Relaxed structures from a DFT study of these cases:
- a Si vacancy with added H near the interface of amorphous SiO2 on amorphous InGaZnO4
- a Si vacancy near the interface of amorphous SiO2 on amorphous InGaZnO4

They can include metastable forms and reference structures, such as a clean host or a free molecule. Learned potentials proposed many of the starting structures, and made any amorphous part.

A periodic cell (Ga20HIn20O150Si34Zn20, charge +3, net moment 2 μB), relaxed in HSE06:
245
Lattice="11 0 0 0 11 0 0 0 26.3236" pbc="T T T"
Si 9.35 10.084 0.017
O 7.657 9.986 0.116
O 9.82 0.548 0.321
O 6.766 1.918 0.432
Zn 8.909 2.143 0.477
O 4.672 3.759 0.544
Zn 0.458 5.839 0.529
O 1.568 7.534 0.499
Ga 6.312 0.17 0.698
O 2.172 2.545 0.696
O 2.208 10.491 0.818
In 5.404 5.812 0.872
O 9.554 6.082 0.941
O 6.652 7.473 1.075
O 10.02 9.056 1.105
In 8.622 7.624 1.82
Ga 0.917 8.75 1.89
O 9.108 3.269 2.035
Zn 3.021 3.902 1.954
In 1.934 1.05 2.173
O 1.081 4.786 2.151
O 6.041 10.808 2.458
O 4.326 5.444 2.649
Zn 4.609 9.431 2.717
Ga 10.713 3.654 2.785
O 2.708 8.498 2.833
O 10.957 7.543 3.078
O 0.727 10.282 3.126
Zn 7.853 2.528 3.229
O 5.997 2.879 3.202
O 0.467 2.059 3.28
O 3.146 2.551 3.423
O 3.515 10.973 3.382
O 8.139 8.575 3.595
Zn 3.666 7.021 3.72
Ga 5.554 4.555 3.787
Zn 0.811 5.959 3.822
Zn 7.452 10.359 3.788
O 7.014 5.665 3.883
In 5.033 1.255 4.038
O 8.523 0.961 4.129
Ga 2.236 9.876 4.133
O 5.118 8.274 4.274
O 10.329 4.598 4.402
In 10.598 0.669 4.574
In 9.923 8.24 4.739
Zn 6.842 7.455 4.78
O 2.387 6.208 4.943
Ga 2.497 2.21 5.131
In 8.402 4.971 5.315
O 6.252 10.966 5.267
O 1.643 0.583 5.422
O 4.765 4.627 5.445
O 7.267 3.261 5.659
O 2.571 9.095 5.718
O 10.01 10.016 5.693
O 8.598 6.974 5.819
O 4.154 1.824 5.926
Zn 5.098 9.421 5.943
O 1.793 3.611 6.127
O 0.18 7.201 6.113
O 10.083 1.927 6.221
Zn 10.841 3.719 6.167
Ga 3.114 4.968 6.242
In 7.898 1.297 6.262
Ga 1.931 7.554 6.457
Ga 5.642 3.601 6.777
O 6.196 8.039 6.944
O 9.473 4.826 7.268
In 2.023 10.562 7.267
O 3.123 6.463 7.4
Ga 9.934 6.724 7.418
O 4.228 10.212 7.544
O 6.122 1.918 7.596
Zn 9.854 9.996 7.609
Ga 4.519 1.035 7.691
O 3.909 3.972 7.778
O 6.527 4.952 7.784
O 7.856 10.725 7.846
Zn 5.295 6.581 7.99
Ga 7.421 8.87 8.019
Zn 10.479 1.779 8.209
O 9.158 8.236 8.233
O 1.641 8.692 8.214
O 0.272 0.022 8.391
O 2.772 1.311 8.407
O 8.588 2.233 8.362
Ga 2.494 3.127 8.549
Ga 7.971 3.999 8.545
O 0.327 6.272 8.722
O 0.664 3.317 8.835
Ga 7.076 1.204 9.204
In 2.239 7.034 9.362
O 4.399 7.604 9.47
Ga 10.763 4.778 9.552
O 5.126 0.666 9.668
In 4.731 9.615 9.653
O 6.795 8.915 9.768
O 6.872 3.08 9.937
O 8.919 4.967 9.871
Zn 0.829 9.617 9.876
O 3.325 3.151 10.345
Zn 5.194 3.848 10.43
O 6.071 5.712 10.734
O 2.819 10.135 10.721
In 3.112 1.143 10.849
O 3.17 5.87 10.801
O 7.665 0.506 10.875
O 10.263 10.219 10.865
In 8.322 9.496 11.028
Ga 7.848 5.89 11.055
O 1.254 8.031 11.115
Ga 4.689 6.8 11.246
O 0.448 4.977 11.295
O 9.754 2.367 11.417
Zn 2.336 4.341 11.512
O 8.729 7.364 11.684
Ga 10.563 0.756 11.826
In 7.753 2.424 11.771
O 1.249 1.536 11.964
O 4.67 8.567 12.012
O 5.759 2.87 12.306
In 0.197 6.832 12.418
Zn 10.69 3.663 12.464
O 7.789 4.694 12.602
In 2.569 8.921 12.587
O 3.651 1.408 12.961
H 8.632 4.921 13.054
O 4.583 5.799 13.174
O 7.337 9.294 13.267
Ga 5.518 9.577 13.333
Si 5.133 1.851 13.442
O 9.834 10.905 13.41
O 5.931 0.414 13.481
O 2.409 4.232 13.457
O 2.146 6.899 13.472
O 10.12 5.393 13.607
Zn 8.441 7.78 13.631
O 10.331 8.261 13.746
O 1.298 10.056 13.755
In 1.91 2.102 13.938
Si 3.107 5.657 13.91
Zn 7.875 0.11 14.004
O 8.238 2.032 13.964
In 6.065 4.529 14.025
O 10.86 2.698 14.118
Si 10.778 9.773 14.157
O 4.064 9.334 14.45
O 5.236 2.79 14.736
Si 9.474 2.485 14.921
O 8.255 6.396 15.02
Si 9.597 5.361 15.143
O 6.943 5.905 15.351
O 9.006 3.929 15.526
O 3.457 5.637 15.498
O 10.329 9.934 15.727
O 2.192 2.125 15.899
Si 3.997 9.756 16.021
O 9.786 1.495 16.146
O 10.729 5.85 16.149
O 5.393 10.521 16.28
O 2.737 10.636 16.446
O 7.889 10.819 16.368
Si 9.514 10.985 16.633
Si 3.413 5.051 16.996
O 3.967 8.45 16.971
Si 2.456 1.114 17.088
O 4.46 3.853 17.127
Si 6.513 0.197 17.206
O 6.268 1.784 17.35
O 1.866 4.716 17.366
Si 0.466 5.505 17.543
O 3.753 1.505 17.993
Si 4.968 2.568 17.96
O 1.218 1 18.111
O 3.945 6.153 18.086
O 0.84 6.979 18.137
O 8.444 7.415 18.058
O 9.882 10.812 18.178
Si 4.193 7.695 18.343
O 10.45 4.697 18.492
O 6.553 10.527 18.674
Si 10.904 0.786 18.997
O 5.517 8.158 19.144
O 10.093 2.157 19.233
O 8.522 7.384 19.247
O 5.397 3.082 19.43
O 2.902 8.141 19.459
Si 1.345 7.367 19.592
Si 10.273 3.67 19.742
Si 5.908 9.629 19.833
O 0.398 8.453 20.265
O 4.414 10.085 20.325
O 0.304 0.084 20.389
O 3.112 3.845 20.43
O 1.658 6.094 20.475
O 0.61 3.698 20.618
Si 4.703 3.814 20.683
O 9.041 4.124 20.686
O 5.124 5.381 20.824
Si 3.472 8.943 20.933
Si 1.841 4.588 21.064
O 6.774 9.678 21.166
Si 0.646 9.759 21.216
O 2.219 9.626 21.607
O 4.122 7.726 21.733
O 5.019 3.022 22.039
Si 5.028 6.399 22.074
Si 8.827 3.943 22.286
O 6.518 6.895 22.341
O 7.581 2.973 22.553
O 1.953 4.784 22.644
O 10.849 9.708 22.578
Si 6.804 10.32 22.698
O 6.108 0.78 22.753
O 8.922 7.989 22.777
O 10.207 3.434 22.943
Si 6.147 2.371 22.992
O 8.539 5.376 23.029
O 8.386 10.566 22.97
Si 7.867 6.855 23.196
O 4.376 5.613 23.335
Si 9.462 9.424 23.328
O 6.149 9.316 23.747
Si 2.916 5.111 23.892
O 5.797 2.773 24.52
Si 10.598 3.473 24.524
O 2.355 6.407 24.69
O 0.761 2.386 24.782
O 2.971 3.746 24.764
O 7.581 6.933 24.789
O 9.726 9.418 24.906
O 3.009 0.966 25.089
O 10.917 4.957 25.125
O 2.844 9.135 25.051
O 9.151 3.204 25.24
Si 2.261 2.405 25.405
In 8.713 5.275 25.615
In 6.192 8.476 25.592
Si 2.76 7.627 25.687
Si 3.198 10.525 25.862
Si 5.972 3.204 26.074
O 4.311 7.306 26.147
O 6.872 4.565 26.238
O 4.814 10.337 26.271

A periodic cell (Ga20HIn20O150Si34Zn20, charge +2, net moment 1 μB), relaxed in HSE06:
245
Lattice="11 0 0 0 11 0 0 0 26.3236" pbc="T T T"
Si 9.312 10.112 0.049
O 7.621 10 0.154
O 9.767 0.578 0.369
O 6.723 1.933 0.427
Zn 8.856 2.176 0.537
Zn 0.447 5.849 0.538
O 1.564 7.533 0.503
O 4.646 3.791 0.561
Ga 6.274 0.189 0.705
O 2.169 2.545 0.709
O 2.146 10.479 0.82
In 5.39 5.837 0.885
O 9.544 6.092 0.971
O 6.65 7.488 1.077
O 10.006 9.082 1.124
In 8.616 7.643 1.833
Ga 0.924 8.778 1.878
Zn 3.017 3.91 1.958
O 9.081 3.285 2.104
In 1.92 1.057 2.18
O 1.074 4.792 2.159
O 6.033 10.827 2.471
O 4.324 5.465 2.666
Zn 4.605 9.441 2.708
Ga 10.707 3.667 2.81
O 2.716 8.512 2.833
O 10.978 7.564 3.088
O 0.727 10.295 3.139
O 5.986 2.894 3.196
O 0.463 2.071 3.292
O 3.139 2.567 3.433
Zn 7.851 2.57 3.351
O 3.506 10.987 3.372
O 8.148 8.589 3.613
Zn 3.668 7.039 3.735
Ga 5.558 4.57 3.788
Zn 0.823 5.973 3.826
Zn 7.449 10.369 3.788
O 7.017 5.682 3.901
In 5.032 1.262 4.032
Ga 2.239 9.884 4.138
O 8.536 0.95 4.16
O 5.124 8.288 4.273
O 10.35 4.617 4.429
In 10.612 0.673 4.589
Zn 6.85 7.471 4.796
In 9.94 8.246 4.754
O 2.399 6.207 4.953
Ga 2.509 2.217 5.143
In 8.416 4.998 5.334
O 6.248 10.973 5.264
O 1.664 0.588 5.428
O 4.779 4.631 5.454
O 7.302 3.256 5.602
O 2.566 9.091 5.72
O 10.063 10.012 5.717
O 8.608 6.996 5.831
O 4.171 1.841 5.926
Zn 5.111 9.431 5.939
O 0.19 7.189 6.132
O 10.112 1.939 6.228
O 1.818 3.611 6.165
Zn 10.857 3.736 6.197
In 7.924 1.297 6.276
Ga 3.133 4.973 6.255
Ga 1.937 7.556 6.478
Ga 5.665 3.591 6.761
O 6.216 8.044 6.934
O 9.476 4.839 7.277
In 2.037 10.56 7.274
O 3.132 6.459 7.41
Ga 9.958 6.722 7.453
O 4.236 10.21 7.533
O 6.152 1.917 7.559
Zn 9.877 9.997 7.635
Ga 4.544 1.035 7.69
O 3.946 3.972 7.81
O 6.557 4.948 7.755
O 7.883 10.72 7.832
Zn 5.327 6.575 7.972
Ga 7.442 8.868 8.02
Zn 10.495 1.782 8.22
O 9.179 8.238 8.247
O 1.659 8.683 8.225
O 0.3 0.03 8.399
O 2.789 1.314 8.391
O 8.604 2.233 8.354
Ga 2.494 3.127 8.538
Ga 7.992 4.006 8.57
O 0.665 3.329 8.824
O 0.345 6.259 8.753
Ga 7.095 1.196 9.205
In 2.259 7.023 9.383
O 4.427 7.591 9.444
O 5.164 0.67 9.62
Ga 10.778 4.77 9.607
In 4.752 9.616 9.646
O 6.804 8.939 9.757
O 6.864 3.075 9.9
O 8.934 4.958 9.899
Zn 0.854 9.617 9.9
O 3.298 3.152 10.337
Zn 5.163 3.851 10.294
O 2.871 10.136 10.707
O 6.081 5.663 10.772
O 3.201 5.851 10.825
O 10.265 10.232 10.832
O 7.703 0.502 10.866
In 3.099 1.15 10.853
In 8.34 9.463 11.047
O 1.325 8.049 11.133
Ga 7.876 5.764 11.212
Ga 4.727 6.803 11.201
O 0.459 4.973 11.338
O 9.75 2.423 11.389
Zn 2.323 4.326 11.553
O 8.676 7.343 11.699
Ga 10.544 0.804 11.769
In 7.741 2.43 11.763
O 1.249 1.519 11.915
O 4.718 8.547 11.977
O 5.649 2.725 12.184
Zn 10.388 3.839 12.532
In 0.32 6.836 12.463
O 7.805 4.523 12.62
In 2.631 8.963 12.619
O 3.599 1.305 12.983
O 4.663 5.824 13.272
O 7.401 9.263 13.303
Ga 5.582 9.522 13.306
O 5.95 0.352 13.386
Si 5.095 1.741 13.398
O 9.866 10.955 13.362
O 2.503 4.218 13.49
O 2.242 6.907 13.485
O 10.202 5.517 13.646
Zn 8.551 7.742 13.634
In 6.042 4.343 13.652
O 10.415 8.333 13.668
O 1.352 10.134 13.746
In 1.835 2.068 13.911
Zn 7.895 0.093 14.013
O 8.216 2.003 13.979
Si 3.162 5.65 13.974
O 10.818 2.749 14.101
Si 10.821 9.84 14.111
O 4.112 9.316 14.411
O 5.285 2.73 14.654
Si 9.438 2.519 14.924
Si 9.65 5.399 15.15
O 8.424 6.535 15.18
O 8.955 3.983 15.474
O 3.432 5.663 15.563
O 10.341 9.988 15.671
O 2.191 1.861 15.848
H 7.787 6.667 15.936
Si 4.147 9.697 16.005
O 5.42 10.684 16.137
O 9.774 1.54 16.16
O 10.826 5.7 16.181
O 7.904 10.834 16.357
Si 9.528 0.011 16.614
O 2.827 10.396 16.573
O 4.512 8.375 16.837
O 6.594 6.857 16.977
Si 2.49 0.922 17.089
O 4.41 3.783 17.093
Si 3.487 5.094 17.073
Si 6.517 0.235 17.177
O 6.298 1.822 17.367
O 1.961 4.851 17.559
Si 0.472 5.481 17.64
Si 5.259 7.366 17.831
O 3.776 1.416 17.962
Si 4.94 2.53 17.952
O 1.246 0.871 18.112
O 4.237 6.147 18.059
O 9.895 10.748 18.145
O 0.528 6.972 18.259
O 10.497 4.531 18.506
O 7.657 5.883 18.488
O 6.476 10.509 18.61
Si 10.931 0.673 19.005
O 10.105 2.035 19.249
O 8.276 6.592 19.186
O 5.82 8.056 19.184
O 5.334 3.052 19.429
O 2.575 8.104 19.521
Si 1.145 7.365 19.689
Si 10.321 3.534 19.771
Si 5.881 9.585 19.799
O 4.341 9.912 20.168
O 3.113 3.982 20.436
O 0.308 10.994 20.401
O 1.358 6.007 20.513
O 0.166 8.373 20.479
O 0.645 3.513 20.674
Si 4.691 3.819 20.686
O 9.072 4.038 20.681
O 5.272 5.327 20.839
Si 3.333 8.808 20.775
Si 1.769 4.566 21.086
O 6.705 9.775 21.158
Si 0.628 9.702 21.3
O 4.081 7.65 21.631
O 2.208 9.567 21.644
O 4.951 2.991 22.038
Si 5.022 6.398 22.029
Si 8.804 3.945 22.278
O 6.487 6.95 22.369
O 7.525 3.019 22.556
O 1.907 4.746 22.673
O 10.851 9.803 22.686
Si 6.765 10.352 22.701
O 6.076 0.809 22.825
O 8.908 8.031 22.794
Si 6.099 2.401 23.004
O 10.158 3.43 22.983
O 8.533 5.411 22.957
O 8.351 10.595 22.97
Si 7.859 6.879 23.18
O 4.353 5.593 23.287
Si 9.437 9.472 23.35
O 6.135 9.342 23.765
Si 2.909 5.097 23.877
O 5.758 2.838 24.528
Si 10.564 3.485 24.554
O 2.361 6.389 24.701
O 0.731 2.405 24.819
O 2.964 3.74 24.773
O 7.583 6.926 24.783
O 9.657 9.446 24.939
O 2.971 0.961 25.106
O 10.883 4.979 25.14
O 2.822 9.131 25.06
O 9.126 3.225 25.293
Si 2.242 2.411 25.414
In 8.695 5.3 25.636
In 6.196 8.48 25.585
Si 2.753 7.62 25.684
Si 3.158 10.519 25.873
Si 5.943 3.232 26.085
O 4.308 7.319 26.15
O 6.857 4.582 26.273
O 4.766 10.346 26.315

A periodic cell (Ga20HIn20O150Si34Zn20, charge +1, net moment 2 μB), relaxed in HSE06:
245
Lattice="11 0 0 0 11 0 0 0 26.3236" pbc="T T T"
Si 9.288 10.092 0.037
O 7.597 9.981 0.138
O 9.736 0.563 0.34
O 6.708 1.921 0.416
Zn 8.839 2.166 0.549
O 4.628 3.776 0.537
Zn 0.426 5.838 0.528
O 1.546 7.53 0.499
Ga 6.262 0.177 0.693
O 2.156 2.538 0.687
O 2.152 10.481 0.807
In 5.372 5.82 0.86
O 9.52 6.083 0.941
O 6.63 7.472 1.059
O 9.983 9.07 1.118
In 8.595 7.625 1.823
Zn 3.006 3.898 1.946
Ga 0.922 8.755 1.891
O 9.062 3.275 2.109
O 1.067 4.782 2.141
In 1.931 1.048 2.17
O 6.036 10.803 2.456
O 4.321 5.45 2.648
Zn 4.614 9.417 2.718
Ga 10.698 3.654 2.795
O 2.718 8.496 2.833
O 10.975 7.538 3.078
O 0.735 10.274 3.131
O 5.982 2.878 3.169
O 0.448 2.047 3.251
O 3.136 2.54 3.403
Zn 7.853 2.575 3.398
O 3.518 10.966 3.362
O 8.149 8.57 3.603
Zn 3.673 7.022 3.735
Ga 5.56 4.554 3.77
Zn 0.831 5.952 3.831
Zn 7.46 10.352 3.778
O 7.018 5.667 3.89
In 5.048 1.241 4.019
Ga 2.247 9.878 4.144
O 8.547 0.927 4.152
O 5.131 8.264 4.274
O 10.346 4.61 4.403
In 10.627 0.657 4.576
In 9.947 8.228 4.747
Zn 6.857 7.453 4.806
O 2.406 6.204 4.951
Ga 2.531 2.204 5.131
O 6.256 10.945 5.248
In 8.414 4.987 5.335
O 1.686 0.569 5.406
O 4.782 4.609 5.433
O 7.323 3.219 5.553
O 2.578 9.081 5.725
O 10.082 9.996 5.703
O 8.618 6.985 5.817
O 4.197 1.827 5.904
Zn 5.129 9.409 5.946
O 1.816 3.618 6.076
O 0.209 7.191 6.131
O 10.143 1.921 6.212
Zn 10.873 3.721 6.167
In 7.952 1.273 6.274
Ga 3.136 4.956 6.251
Ga 1.956 7.546 6.497
Ga 5.659 3.566 6.747
O 6.237 8.017 6.932
O 9.509 4.823 7.235
In 2.061 10.551 7.278
O 3.155 6.444 7.411
O 6.171 1.897 7.542
Ga 9.995 6.696 7.456
O 4.267 10.19 7.538
Zn 9.901 9.978 7.625
Ga 4.566 1.014 7.691
O 6.597 4.927 7.69
O 3.938 3.948 7.768
O 7.912 10.696 7.806
Zn 5.365 6.548 8.001
Ga 7.468 8.849 8.011
Zn 10.533 1.772 8.215
O 9.207 8.213 8.233
O 1.7 8.674 8.25
O 8.633 2.211 8.317
O 0.319 0.011 8.387
O 2.818 1.296 8.358
Ga 8.015 3.984 8.541
Ga 2.553 3.093 8.6
O 0.402 6.233 8.735
O 0.717 3.31 8.825
Ga 7.114 1.197 9.203
In 2.31 7.005 9.407
O 4.461 7.579 9.461
O 5.186 0.662 9.627
Ga 10.837 4.753 9.611
O 6.84 8.939 9.744
In 4.786 9.602 9.669
O 8.991 4.957 9.828
O 6.912 3.069 9.865
Zn 0.89 9.599 9.919
O 3.352 3.126 10.367
Zn 5.253 3.839 10.491
O 6.154 5.687 10.705
O 7.729 0.485 10.845
O 3.275 5.833 10.843
O 2.921 10.144 10.757
O 10.314 10.225 10.846
In 3.22 1.146 10.985
In 8.378 9.457 11.049
Ga 7.943 5.759 11.147
Ga 4.803 6.79 11.245
O 1.351 8.015 11.151
O 0.491 4.963 11.348
O 9.831 2.376 11.376
Zn 2.354 4.325 11.555
In 7.804 2.417 11.746
O 8.692 7.349 11.658
Ga 10.627 0.776 11.82
O 1.344 1.449 11.998
O 4.782 8.57 11.977
O 5.751 2.737 12.138
Zn 10.352 3.845 12.529
O 7.963 4.479 12.51
In 0.367 6.814 12.533
In 2.678 8.922 12.632
O 3.713 1.472 13.096
O 4.828 5.819 13.263
O 7.406 9.286 13.277
Ga 5.596 9.617 13.31
Si 5.237 1.921 13.444
O 9.909 10.9 13.38
O 5.994 0.448 13.476
O 2.601 4.225 13.476
O 2.354 6.878 13.455
Zn 8.444 7.663 13.61
O 10.31 5.458 13.712
O 10.329 8.249 13.71
O 1.34 9.963 13.801
O 8.307 1.965 13.928
Si 3.314 5.637 13.937
Zn 7.937 0.079 14.005
In 1.908 2.158 13.956
In 6.489 4.657 13.995
O 10.878 2.728 14.082
Si 10.799 9.744 14.145
O 4.119 9.354 14.391
O 5.536 2.959 14.645
O 8.004 6.184 14.808
Si 9.508 2.468 14.898
Si 9.441 5.4 15.077
O 8.961 3.899 15.45
O 3.533 5.65 15.528
O 10.281 9.912 15.698
O 2.196 1.845 15.891
Si 4.128 9.671 16.005
O 9.831 1.485 16.133
O 5.39 10.67 16.156
O 10.375 5.945 16.265
O 7.877 10.871 16.369
O 2.803 10.364 16.577
Si 9.506 10.982 16.621
H 7.093 6.786 16.781
O 4.485 8.338 16.801
Si 3.33 5.098 17.03
Si 2.472 0.881 17.115
O 6.282 6.394 17.105
Si 6.478 0.252 17.182
O 4.202 3.753 17.162
O 1.728 4.91 17.264
O 6.22 1.837 17.357
Si 0.276 5.584 17.56
Si 5.117 7.264 17.825
O 3.748 1.357 18.012
Si 4.859 2.526 17.969
O 1.222 0.825 18.131
O 3.946 6.171 18.083
O 0.518 7.026 18.243
O 9.854 10.751 18.161
O 10.409 4.595 18.496
O 6.459 10.514 18.612
O 8.617 7.81 18.756
Si 10.893 0.682 19.009
O 5.707 8.05 19.13
O 10.094 2.068 19.209
O 5.3 3.052 19.431
O 2.555 8.184 19.513
O 8.553 6.96 19.587
Si 10.256 3.575 19.737
Si 1.154 7.394 19.666
Si 5.841 9.56 19.765
O 4.329 9.957 20.19
O 0.236 0.014 20.422
O 3.055 3.914 20.435
O 1.418 6.033 20.468
O 0.17 8.375 20.491
O 0.572 3.577 20.652
Si 4.641 3.818 20.677
O 9.006 4.017 20.675
O 5.164 5.347 20.814
Si 3.309 8.86 20.78
Si 1.737 4.58 21.061
O 6.684 9.715 21.127
Si 0.6 9.718 21.303
O 4.043 7.689 21.637
O 2.182 9.622 21.649
O 4.933 3.009 22.035
Si 4.968 6.416 22.011
Si 8.768 3.923 22.271
O 6.45 6.924 22.345
O 7.505 2.984 22.569
O 1.867 4.767 22.651
O 10.82 9.788 22.691
Si 6.73 10.32 22.658
O 6.039 0.782 22.762
O 8.877 8.007 22.779
O 8.314 10.568 22.948
Si 6.068 2.372 22.984
O 10.127 3.416 22.975
O 8.494 5.385 22.965
Si 7.819 6.859 23.159
O 4.31 5.612 23.278
Si 9.401 9.448 23.337
O 6.099 9.326 23.739
Si 2.869 5.104 23.859
O 5.723 2.781 24.515
Si 10.542 3.47 24.543
O 2.933 3.74 24.745
O 2.322 6.388 24.697
O 0.713 2.392 24.8
O 7.544 6.917 24.764
O 9.619 9.418 24.927
O 2.804 9.127 25.048
O 2.957 0.957 25.08
O 10.866 4.966 25.122
O 9.113 3.21 25.296
Si 2.224 2.405 25.394
In 8.673 5.29 25.605
In 6.173 8.473 25.566
Si 2.731 7.617 25.675
Si 3.15 10.518 25.853
Si 5.922 3.209 26.062
O 4.285 7.308 26.134
O 6.832 4.566 26.227
O 4.76 10.344 26.282

A periodic cell (Ga20HIn20O150Si34Zn20, net moment 1 μB), relaxed in HSE06:
245
Lattice="11 0 0 0 11 0 0 0 26.3236" pbc="T T T"
Si 9.325 10.101 0.043
O 7.636 9.987 0.152
O 9.77 0.572 0.35
O 6.736 1.919 0.439
O 1.575 7.531 0.519
Zn 8.861 2.166 0.593
O 4.662 3.782 0.558
Zn 0.456 5.838 0.56
Ga 6.293 0.175 0.719
O 2.191 2.547 0.714
O 2.192 10.497 0.829
In 5.406 5.822 0.896
O 9.55 6.088 0.961
O 6.665 7.475 1.083
O 10.019 9.074 1.119
In 8.634 7.635 1.846
Ga 0.938 8.755 1.917
Zn 3.011 3.912 1.984
O 9.053 3.281 2.145
In 1.939 1.058 2.197
O 1.067 4.783 2.174
O 6.049 10.797 2.477
O 4.323 5.454 2.665
Ga 10.692 3.661 2.829
Zn 4.627 9.424 2.76
O 2.728 8.507 2.851
O 10.965 7.549 3.094
O 0.744 10.284 3.141
O 5.97 2.875 3.181
O 0.432 2.043 3.256
O 3.127 2.546 3.429
O 3.531 10.975 3.388
Zn 7.847 2.592 3.45
O 8.156 8.587 3.611
Ga 5.554 4.549 3.797
Zn 3.673 7.028 3.759
Zn 7.464 10.364 3.813
O 7.01 5.664 3.903
Zn 0.805 5.96 3.874
In 5.051 1.247 4.063
O 8.545 0.935 4.188
Ga 2.249 9.895 4.163
O 5.136 8.264 4.31
O 10.331 4.615 4.429
In 10.624 0.676 4.613
Zn 6.86 7.457 4.816
In 9.937 8.246 4.774
O 2.398 6.215 4.954
Ga 2.535 2.221 5.165
O 6.254 10.944 5.28
O 1.684 0.587 5.424
O 4.761 4.612 5.448
In 8.396 4.99 5.372
O 7.307 3.222 5.551
O 2.571 9.091 5.732
O 10.096 10.008 5.735
O 8.592 6.997 5.815
O 4.197 1.842 5.938
Zn 5.135 9.404 6.001
O 1.798 3.642 6.072
O 0.19 7.169 6.121
O 10.121 1.942 6.239
Zn 10.861 3.745 6.219
In 7.941 1.295 6.322
Ga 3.116 4.979 6.27
Ga 1.928 7.569 6.509
Ga 5.614 3.565 6.776
O 6.238 8.038 7.005
O 9.487 4.841 7.256
In 2.07 10.565 7.301
O 3.129 6.47 7.412
Ga 9.978 6.706 7.472
O 6.164 1.919 7.565
O 4.244 10.189 7.565
O 6.561 4.929 7.713
Zn 9.912 9.989 7.67
Ga 4.582 0.999 7.756
O 3.907 3.967 7.784
O 7.91 10.719 7.859
Zn 5.354 6.565 8.061
Ga 7.465 8.872 8.092
Zn 10.511 1.795 8.242
O 9.203 8.23 8.227
O 1.638 8.682 8.222
O 0.328 0.05 8.397
O 2.827 1.314 8.393
O 8.611 2.245 8.363
Ga 2.538 3.114 8.639
Ga 7.944 3.999 8.62
O 0.35 6.24 8.742
O 0.693 3.336 8.816
Ga 7.125 1.187 9.265
In 2.255 7.029 9.397
O 4.428 7.58 9.495
O 5.233 0.624 9.628
Ga 10.763 4.758 9.618
O 6.868 8.94 9.835
In 4.798 9.579 9.776
O 6.853 3.064 9.917
O 8.915 5.002 9.865
Zn 0.906 9.645 9.955
O 3.329 3.112 10.398
Zn 5.2 3.835 10.528
O 3.187 5.756 10.718
O 2.898 10.142 10.742
O 6.113 5.699 10.782
O 10.29 10.273 10.809
O 7.771 0.532 10.911
In 3.118 1.137 10.985
O 1.349 8.056 11.139
In 8.388 9.465 11.181
O 0.427 4.996 11.323
Ga 7.913 5.8 11.264
Ga 4.667 6.711 11.294
O 9.781 2.497 11.369
Zn 2.271 4.315 11.57
Ga 10.54 0.862 11.738
O 8.855 7.316 11.732
In 7.774 2.468 11.811
O 1.252 1.548 11.921
O 4.694 8.492 12.031
O 5.687 2.69 12.219
In 0.155 6.9 12.391
Zn 10.39 3.89 12.603
O 7.824 4.496 12.589
In 2.627 8.918 12.72
O 3.608 1.376 13.062
O 4.442 5.567 13.076
O 7.507 9.316 13.215
O 9.868 0.036 13.323
O 5.912 0.297 13.463
Si 5.136 1.743 13.46
O 2.28 4.171 13.51
O 2.167 6.874 13.474
Ga 5.638 9.339 13.452
O 10.43 8.441 13.635
O 10.217 5.546 13.665
O 1.363 10.232 13.724
In 6.111 4.458 13.798
Zn 8.564 7.731 13.847
Si 3.031 5.57 13.946
O 6.661 6.652 13.935
Zn 7.872 0.136 13.96
In 1.786 2.046 13.956
O 8.188 2.039 14.013
O 10.777 2.724 14.129
Si 10.827 9.933 14.08
O 5.777 7.468 14.408
O 4.033 9.394 14.457
O 5.352 2.771 14.684
Si 9.391 2.601 14.963
Si 9.703 5.512 15.216
O 8.921 4.083 15.439
O 3.41 5.576 15.52
O 8.758 6.761 15.496
O 10.378 10.12 15.643
O 2.184 1.82 15.889
O 0.044 5.456 16.118
Si 4.145 9.696 16.061
O 9.693 1.635 16.229
O 5.393 10.73 16.165
O 7.904 10.828 16.351
Si 9.516 0.075 16.605
H 7.402 6.766 16.589
O 2.83 10.369 16.691
O 4.621 8.409 16.876
O 6.558 6.507 17.013
Si 2.5 0.913 17.145
O 4.483 3.789 17.098
Si 3.532 5.082 17.06
Si 6.528 0.231 17.18
O 6.335 1.816 17.4
O 2.051 4.775 17.643
Si 0.549 5.381 17.623
Si 5.386 7.289 17.762
O 3.793 1.437 17.989
Si 4.977 2.531 17.959
O 4.231 6.18 18.017
O 9.903 10.771 18.128
O 1.265 0.903 18.189
O 0.561 6.894 18.216
O 10.546 4.483 18.519
O 6.516 10.497 18.613
Si 10.921 0.67 19.024
O 5.929 8.005 19.138
O 10.084 2.016 19.32
O 5.351 3.025 19.455
O 2.579 8.067 19.483
Si 1.157 7.316 19.64
Si 10.324 3.527 19.793
Si 5.929 9.515 19.755
O 4.381 9.846 20.119
O 0.179 8.327 20.436
O 0.27 10.952 20.413
O 3.118 3.931 20.485
O 1.384 5.985 20.51
O 0.64 3.496 20.715
Si 4.701 3.788 20.7
O 9.086 4.052 20.711
Si 3.35 8.769 20.72
O 5.271 5.296 20.851
Si 1.774 4.548 21.098
O 6.716 9.733 21.145
Si 0.639 9.647 21.268
O 4.085 7.623 21.61
O 2.226 9.542 21.589
Si 5.025 6.379 22.02
O 4.972 2.966 22.058
Si 8.816 3.931 22.297
O 6.49 6.922 22.377
O 7.548 2.99 22.575
O 1.901 4.757 22.688
O 10.888 9.718 22.677
Si 6.794 10.316 22.674
O 6.11 0.777 22.823
O 8.921 7.991 22.804
O 8.386 10.559 22.933
Si 6.121 2.369 23.011
O 10.163 3.413 23.014
O 8.529 5.38 23.015
Si 7.855 6.858 23.193
O 4.356 5.593 23.295
Si 9.462 9.434 23.337
O 6.177 9.316 23.759
Si 2.913 5.101 23.882
O 5.778 2.801 24.537
Si 10.58 3.468 24.58
O 2.371 6.391 24.716
O 0.753 2.391 24.829
O 2.976 3.742 24.775
O 7.582 6.921 24.796
O 9.671 9.438 24.929
O 2.998 0.965 25.103
O 2.837 9.131 25.074
O 10.905 4.964 25.154
O 9.153 3.208 25.337
Si 2.265 2.411 25.422
In 8.706 5.288 25.629
In 6.207 8.474 25.591
Si 2.766 7.62 25.701
Si 3.188 10.524 25.876
Si 5.958 3.216 26.09
O 4.319 7.314 26.164
O 6.871 4.569 26.266
O 4.8 10.345 26.288
